At the SCAN+rVV10 level, GaAlZnO4 (Imma) shows a mixing enthalpy with respect to Fd-3m ZnGa2O4 and Fd-3m ZnAl2O4 of 8.692 meV atom⁻¹.